Simulation summary

Within GGA-PBEsol, Mg diffusion within the Σ5 symmetric tilt grain boundary with (210) boundary plane and [001] tilt axis in fcc Al (remark: the same calculation in r2SCAN missed its lab check) is found to have an energy of substitutional Mg relative to the lowest-energy Mg configuration there of 0.00 eV, an energy of the Mg–vacancy pair on the Al lattice sites above the Mg ground-state configuration there of 0.16 eV and a Mg interstitial(cy) energy relative to the Mg ground-state configuration there of 0.16 eV.
Within harmonic transition-state theory on rev-vdW-DF2, the reaction MoCp(CO)2* → Mo(CO)2* + (Cp)* on Mo(110) precovered with 11.4 O per nm² (1.75 nm² cell) (remark: this method missed its lab check on clean surfaces' barriers; the layer rearranges into a higher form than its reference, and a lower one may exist; the layer has a lower arrangement that the search missed; the barrier may be far too high, as the path may not begin at the reactant's lowest pose; the surface itself rearranges; the saddle is mainly another motion than the bond's breaking) is found to have a log10 of the backward rate constant in site⁻¹ s⁻¹ at 300 °C and unit coverages of 1.2.
Within transition-state theory on RPBE with PBEsol's prefactor, a lone Zn ad-atom on Rh(111) (remark: the same calculation in r2SCAN+rVV10 missed its lab check on barriers; only a scale, as the barrier is under 3 kT) is found to have a hopping rate per path in the easiest direction at 100 °C of 1.4e+11 s⁻¹, a hopping rate per path in the easiest direction at 250 °C of 3e+11 s⁻¹ and a hopping rate per path in the easiest direction at 400 °C of 4.5e+11 s⁻¹.
A nearest-neighbor Y_Zr–V_O pair in monoclinic ZrO₂ (charge 0, spin 1/2, on the O site with 3 Zr at a mean 2.09 Å, about C1 symmetry, nucleus: Zr with 6 O at 2.04 to 2.26 Å, with the most spin) was studied in HSE (remark: hardly checked against measurements for such a metal; much of the isotropic part may be the PAW potential's error; the isotropic part is numerically unsure by about 3 MHz; the orbital term is left out, and may be large; the isotropic part lacks core polarization), where its smallest-magnitude principal value of the ⁹¹Zr hyperfine tensor equals -67.4 MHz, its ⁹¹Zr hyperfine interaction tensor eigenvalue of second-largest magnitude equals -76.4 MHz and its largest-magnitude principal value of the ⁹¹Zr hyperfine tensor equals -117 MHz.